Simulation summary

Calculations on an Au atom occupying a Zn lattice site in tetragonal Cu<sub>2</sub>ZnGeTe<sub>4</sub> (space group I-4, no. 82) (1 in 5) with rev-vdW-DF2 (remark: doubtful) yield a ΔE<sub>sub</sub> of 1.0 eV.
With PBE, we obtain for a P atom occupying a Se lattice site (site 5 of 5) in trigonal Cd<sub>4</sub>Hg<sub>2</sub>SSe<sub>5</sub> (space group P3m1, no. 156) (1 in 15) (remark: doubtful: it includes the strain energy of another functional's geometry) a ΔE<sub>sub</sub> of 1.9 eV.
Calculations on a Si atom occupying an As lattice site in cubic In<sub>4</sub>As<sub>3</sub>P (space group P-43m, no. 215) (1 in 12) with PBE+D3(BJ) (remark: doubtful: it includes the strain energy of another functional's geometry) yield a ΔE<sub>sub</sub> of 1.4 eV.
With PBEsol, we obtain for As substituting for Si (site 1 of 10) in GeSi5 (space group Cm) (1 in 30) (remark: doubtful) a ΔE<sub>sub</sub> of 0.3 eV.
Calculations on an In atom occupying a Pd lattice site (9-fold site) in hexagonal MgCePd (space group P-62m, no. 189) (1 in 9) with PBEsol yield a ΔE<sub>sub</sub> of 1.1 eV.
Calculations on substitutional Pt in face-centered cubic gold (1 in 27) with PBEsol (remark: doubtful) yield a ΔE<sub>sub</sub> of -0.1 eV.
With r²SCAN, we obtain for a Sb atom occupying a Mg lattice site in double perovskite barium magnesium tungstate (1 in 4) a ΔE<sub>sub</sub> of 7.1 eV.
With vdW-DF-C09, we obtain for a Hf atom occupying a Zr lattice site in monoclinic ZrTiH<sub>4</sub> (space group C2/m, no. 12) (1 in 4) (remark: doubtful: it includes the strain energy of another functional's geometry) a ΔE<sub>sub</sub> of 0.2 eV.